GAM gives Li2CsAsBr6 [R-3] a mean electron effective mass of 0.85 electron masses.

r²SCAN+D3(BJ) gives FeAs2O [Pmc21] a mean electron effective mass of 0.52 electron masses.